Computed values

We ran HSE06 on r²SCAN+rVV10 geometries on polar o-ZrO2 with 6.25% of the cations replaced by Al and 1.56% of the O sites left vacant as compensation (in-plane lattice fixed to the polar phase's (111) plane at 0% biaxial strain, most stable orientation of this phase, one Zr30Al2O63 special quasirandom structure) (remark: not checked against measurements) and found that its highest filled level relative to the polar Pca21 film's (aligned at the anions) is 0.00 eV and its lowest empty level relative to the polar Pca21 film's (aligned at the anions) is 0.00 eV.